DFT results

With PET-MAD-S 1.6+D3(BJ) (machine-learned potential), we obtain for the (100) surface of ordered HgSe$_{0.5}$Te$_{0.5}$ (P$\bar{4}$m2, no. 115) (20.2 Å film) a surface energy σ of 0.3 J/m2.
Calculations on In$_{3}$GaAl$_{4}$Sb$_{3}$As$_{5}$ (Pm, no. 6) with hybrid DFT (HSE06) yield an average volume per atom of 27 Å3/atom.
Calculations on Mn$_{2}$Co$_{2}$SiGe (P$\bar{6}$m2, no. 187) with hybrid DFT (HSE06) yield a calculated bandgap energy of 0.0 eV.
With DFT-PBEsol, we obtain for Ga-site Hg (site 1 of 3) in Ga$_{7}$Te$_{10}$ (R32, no. 155) (1 in 14) an energy of substitution of 0.7 eV.
Calculations on a neutral Fr vacancy (8-fold site) in Fr2AsP2 (Fmmm) (30-atom cell, from the pure elements) with r2SCAN+rVV10 (remark: doubtful: it includes the strain energy of another functional's geometry) yield a formation energy E$_{f}$ of 2.1 eV.
With HSE06@PBE, we obtain for the (010) surface of ordered Si$_{0.5}$Ge$_{0.5}$ (Cm, no. 8) (3.9 Å film, hydrogen-capped) a conduction band minimum below the vacuum level of 2.6 eV.
Calculations on Si substituting for N in Sr2H3NO6 (P-62m) (16.7% Si) with r2SCAN+D3(BJ) yield a total spin moment m$_{s}$ of the cell of 0.994 μB and a maximum local spin moment of 0.046 μB.
Calculations on HfZrSbAs (P$\bar{3}$m1, no. 164) with hybrid DFT (HSE06) yield a DOS within ~0.2 eV of E$_{F}$ of 0.200 states/eV per atom.
Calculations on IrCo5 (Cm) with GAM yield a DOS within ~0.2 eV of E$_{F}$ of 0.909 states/eV per atom, a spin polarization around the Fermi energy of -51.87 % and a maximum local spin moment of 1.833 μB.
With AM05, we obtain for Cs2Fe4SbP3 (Amm2) (remark: doubtful: it includes the strain energy of another functional's geometry) an energy of mixing ΔE$_{mix}$ (reference states: CsFe$_{2}$P$_{2}$ and CsFe$_{2}$Sb$_{2}$, both in space group I4/mmm) of 28.73 meV atom⁻¹.
Calculations on TiWO3 (C2/m) with DFT-PBEsol yield an average volume per atom of 10 Å3/atom.
Calculations on Y$_{4}$P$_{4}$Te$_{3}$Se (Cm, no. 8) with BLYP (remark: doubtful: it includes the strain energy of another functional's geometry) yield an energy of mixing ΔE$_{mix}$ (reference states: YPSe and YPTe, both in space group P21/m) of 16.38 meV atom⁻¹.
With SCAN, we obtain for Zn-site Mn in ordered Mg$_{0.5}$Zn$_{0.5}$O (I$\bar{4}$2d, no. 122) (under +0.75% of biaxial strain in the (001) plane, 1 in 8) (remark: doubtful) a calculated largest gap near E$_{F}$ of 0.983 eV. As measured, Mg0.5Zn0.5O (alloy) has a band gap of 4.5 eV (film, metastable solid solution).
With HSE12s, we obtain for the (010) surface of Mg$_{6}$S$_{5}$Se (C2/m, no. 12) (16.6 Å film) an IP of 5.6 eV.
Calculations on La$_{3}$B$_{2}$N$_{4}$ (Immm, no. 71) with r2SCAN+SOC yield an average volume per atom of 14 Å3/atom.
With PET-OMat-S (machine-learned potential), we obtain for FeNi5 (P4/mmm) (remark: without LO-TO splitting) a maximum zone-center phonon frequency (no LO-TO splitting) of 287 cm-1.
Calculations on Se-site Bi in IrPS$_{3}$Se (P$\bar{1}$, no. 2) (1 in 6) with r2SCAN+D3(BJ) yield a lattice constant a of 5.798 Å, a b-axis length of 6.900 Å, a c-axis lattice parameter of 6.905 Å, an avg. dopant–NN distance (3 neighbors) of 2.671 Å and a ΔV/V (per-atom volumes) of 1.012 %.
Calculations on C-site B in TiTaCN (R3m, no. 160) (1 in 7) with DFT (r2SCAN) yield an energy of substitution of 0.6 eV.
With DFT-PBEsol, we obtain for CuZnCr4S8 (I-4m2) a DOS within ~0.4 eV of E$_{F}$ of 0.333 states/eV per atom, a spin polarization around the Fermi energy of 84.25 % and a maximum local spin moment of 2.617 μB.
With DFT-PBEsol, we obtain for the (10-10) surface of MnPtF6 (R-3) (4.5 Å film) (remark: not the ground state) a surface energy σ of 0.2 J/m2.
Calculations on ordered Ta$_{2}$W$_{0.5}$Mo$_{0.5}$ (P4/mmm, no. 123) with DFT (r2SCAN) yield an average volume per atom of 17 Å3/atom.
With DFT-PBEsol, we obtain for vanadium-site Pb in ZrTi$_{3}$V$_{2}$C$_{6}$ (C2/m, no. 12) (1 in 6) a DOS within ~0.4 eV of E$_{F}$ of 0.329 states/eV per atom.
Calculations on the (100) surface of CdSnZn2Te4 (C2/m) (13.7 Å film) with DFT (r2SCAN) yield a surface energy σ of 0.2 J/m2.
Calculations on a neutral Co-on-Y antisite in LaYCo$_{2}$ (Amm2, no. 38) (28-atom cell) with hybrid DFT (HSE06) yield a DOS within ~0.4 eV of E$_{F}$ of 0.548 states/eV per atom, a spin polarization around the Fermi energy of -8.11 %, a total spin moment m$_{s}$ of the cell of 14.91 μB and a maximum local spin moment of 2.241 μB.